Computed values

Q: What does r²SCAN+D3(BJ)-ATM give for the cubic LiScIrSb(110) surface in No. 216 (11.3 Å film)?
A: The work function φ is 2.59 eV.

Q: What does PBEsol give for a (001)-cut slab of MnNi2 (about 11 Å thick ({100} on the underlying cubic axes))?
A: The work function φ is 4.69 eV.

Q: What does HISS give for the (10-10) surface of Zr2Ni4ZnAl in P-3m1 (7.0 Å film)?
A: The work function φ is 3.74 eV.

Task: estimate the r2SCAN result for the tetragonal Ti4Mo(100) surface in No. 87 (7.2 Å film).
Answer: work function φ 3.74 eV

Task: estimate the HSE06 result for the hexagonal Nb4NiInC2(11-20) surface in No. 187 (4.7 Å film).
Answer: work function φ 3.92 eV

Q: What does PBEsol give for the hexagonal BaAg2(11-20) surface in No. 191 (12.0 Å film)?
A: The work function φ is 3.06 eV.

Task: estimate the r2SCAN result for the hexagonal Au3Ag3Al2(10-10) surface in No. 189 (12.5 Å film).
Answer: work function φ 4.62 eV

Task: estimate the HSEsol result for the monoclinic Ba2Sr8Mg(110) surface in No. 12 (18.2 Å film).
Answer: work function φ 2.40 eV

Task: estimate the LDA result for the rhombohedral Nb4Rh(10-11) surface in No. 166 (11.4 Å film).
Answer: work function φ 3.96 eV

Task: estimate the HSE06 result for the orthorhombic CaAuZn2(001) surface in No. 63 (10.2 Å film).
Answer: work function φ 3.77 eV

Task: estimate the HSE06 result for the hexagonal Zr3O(11-20) surface in No. 182 (5.6 Å film).
Answer: work function φ 3.04 eV

Task: estimate the PBEsol result for the (100) surface of HfAsP in P4/nmm (7.2 Å film).
Answer: work function φ 4.39 eV

Q: What does r2SCAN give for the tetragonal TiPd8(001) surface in No. 139 (7.7 Å film)?
A: The work function φ is 4.79 eV.

Q: What does r2SCAN give for the rhombohedral Fe3Ir(0001) surface in No. 166 (4.3 Å film)?
A: The work function φ is 4.10 eV.

Q: What does LDA give for the hexagonal MgTi5(11-20) surface in No. 187 (5.8 Å film)?
A: The work function φ is 3.30 eV.

Task: estimate the r2SCAN result for a (10-10) film of Sr5Mg (about 12 Å thick ({11-20} on the underlying hexagonal axes), with Ca for the outermost Sr).
Answer: work function φ 2.62 eV

Task: estimate the PBEsol result for a (11-20)-cut slab of Y3C (about 7 Å thick, with La for the outermost Y).
Answer: work function φ 2.55 eV

Q: What does HSE06 give for the tetragonal W4Mo5(110) surface in No. 139 (20.0 Å film)?
A: The work function φ is 4.66 eV.

Task: estimate the HSE06 result for the tetragonal ScNi2Ge3(101) surface in No. 139 (7.7 Å film).
Answer: work function φ 4.71 eV

Task: estimate the r2SCAN result for the trigonal CoAg2Cu3(10-10) surface in No. 164 (6.9 Å film).
Answer: work function φ 4.38 eV

Q: What does PBEsol give for the orthorhombic FeNi5(010) surface in No. 65 (10.4 Å film)?
A: The work function φ is 4.89 eV.

Task: estimate the PBEsol result for the tetragonal Zr4NbPd3(110) surface in No. 123 (4.8 Å film).
Answer: work function φ 3.87 eV

Task: estimate the PBEsol result for the tetragonal ZrMnGe(001) surface in No. 139 (13.5 Å film).
Answer: work function φ 3.40 eV

Task: estimate the HSE06 result for the AlB2-type ZrB2(10-11) surface (8.6 Å film).
Answer: work function φ 4.22 eV
In the lab, ZrB2 (P6/mmm) shows a work function of 3.7 eV (probably effective work function, thermionic emission).

Q: What does PBEsol give for the (100) surface of VPd7 in I4/mmm (5.8 Å film)?
A: The work function φ is 4.96 eV.

Q: What does r2SCAN give for the (110) surface of Ta2Pt in I4/mmm (9.9 Å film)?
A: The work function φ is 4.34 eV.

Q: What does r²SCAN+D3(BJ) give for the hexagonal Sc2NS(11-20) surface in No. 194 (8.3 Å film)?
A: The work function φ is 2.84 eV.

Task: estimate the PBEsol result for the monoclinic Mg2PdAu6(010) surface in No. 12 (3.9 Å film).
Answer: work function φ 4.70 eV

Q: What does HISS give for the tetragonal Zr2AgAl2(100) surface in No. 127 (9.9 Å film)?
A: The work function φ is 3.85 eV.

Q: What does r2SCAN give for the tetragonal Co3Ag2Cu2(100) surface in No. 107 (5.3 Å film)?
A: The work function φ is 4.45 eV.

Task: estimate the PBEsol result for the tetragonal Zn2In3(100) surface in No. 127 (10.8 Å film).
Answer: work function φ 4.16 eV

Task: estimate the HSE06 result for the tetragonal TaAu2Cu(110) surface in No. 123 (6.2 Å film).
Answer: work function φ 4.57 eV